Computed values

According to r2SCAN+rVV10, La4AgTe3 (P2/c, No. 13) has a formation energy of -1.40 eV/atom. According to r2SCAN, TaRu2 (I4/mmm, No. 139) has a formation energy of -0.11 eV/atom. At the optB86b-vdW level, Bi3InS6 (P2_1/m, No. 11) shows a formation energy of -0.44 eV/atom. According to r2SCAN, Sc5Se5S2 (C2/m) has a formation energy of -1.97 eV/atom. At the r2SCAN level, Pr3CdN (I4/mcm, No. 140) (spin polarization neglected) shows a formation energy of -0.81 eV/atom. At the r2SCAN level, YCo2B2C (I4/mmm, No. 139) shows a formation energy of -0.42 eV/atom. According to optB86b-vdW, Tl2Se3 (C2/c, No. 15) has a formation energy of -0.22 eV/atom. At the r2SCAN level, Ca2Cu6As5 (I4/mmm) shows a formation energy of -0.43 eV/atom. At the r2SCAN level, LiZn3Ga (P2_1/m, No. 11) shows a formation energy of -0.13 eV/atom. At the PBEsol level, Li2PtIn (F-43m, No. 216) shows a formation energy of -0.56 eV/atom. At the r2SCAN level, TaNb3Ga2C2 (P3m1, No. 156) shows a formation energy of -0.60 eV/atom. At the r2SCAN level, Ho2Hf2O7 (Fd-3m, No. 227) shows a formation energy of -3.85 eV/atom. According to r2SCAN, Li2GeS3 (Cmc21) has a formation energy of -1.03 eV/atom. At the r2SCAN level, MgZnGa2 (Pnma, No. 62) shows a formation energy of -0.09 eV/atom. According to r2SCAN, Ag6CdGa (P4/mmm, No. 123) has a formation energy of -0.02 eV/atom. According to r2SCAN, LuAlSi (Cmcm, No. 63) has a formation energy of -0.62 eV/atom. At the r2SCAN level, SrMg2O3 (Immm, No. 71) shows a formation energy of -2.90 eV/atom. According to HSE06, YAg3Se3 (P-31m) has a formation energy of -0.87 eV/atom. According to HSE06+D3, AgBe2GaTe4 (I-42m) has a formation energy of -0.34 eV/atom. At the r2SCAN level, MgAl5O8 (F-43m) shows a formation energy of -3.00 eV/atom. At the r2SCAN level, NdZnIn (P6_3/mmc, No. 194) shows a formation energy of -0.56 eV/atom. At the r2SCAN level, BaPdGe (P2_13, No. 198) shows a formation energy of -0.83 eV/atom. According to HSE06+D3, MgCd4S5 (I-4) has a formation energy of -0.91 eV/atom. At the r2SCAN+rVV10 level, Ba4Ge2Te5Se3 (P1, No. 1) shows a formation energy of -1.39 eV/atom. According to r2SCAN, Nb2CP (P63/mmc) has a formation energy of -0.89 eV/atom. According to r2SCAN, MnGaAl2 (P42/mnm) has a formation energy of -0.14 eV/atom. According to r2SCAN+U, TiV2O4 (Cmmm, No. 65) has a formation energy of -2.63 eV/atom. According to r2SCAN+rVV10, GeSb2Se4 (R3m) has a formation energy of -0.23 eV/atom. According to r2SCANh, defect chalcopyrite HgGa2Te4 (I-4) has a formation energy of -0.41 eV/atom. At the r2SCAN+U level, BaMn2O4 (P2_1/m, No. 11) shows a formation energy of -2.38 eV/atom. According to r2SCAN, Pd8GeTe2 (R-3c, No. 167) (spin polarization neglected) has a formation energy of -0.35 eV/atom. According to r2SCAN, Na8Si7O18 (R-3m) has a formation energy of -2.67 eV/atom.